Calculated properties

According to DFT (PBE), intermetallic Hf₂NbV₆ (I4₁/amd) (spin polarization neglected) has an enthalpy of formation of 0.01 eV per atom.

At the r2SCAN+U level, nickel manganese fluoride (Ni₃Mn₄F₁₄) (C2/m) shows an enthalpy of formation of -2.65 eV per atom.

At the r2SCAN meta-GGA level, ScO(OH) (Cmc2₁) shows an enthalpy of formation of -2.81 eV per atom. Experiment gives ScO(OH) (orthorhombic) a formation enthalpy of -1093.3 kJ/mol (298 K).

According to r2SCAN meta-GGA, FeBe3 (P-4m2) has an enthalpy of formation of -0.14 eV per atom.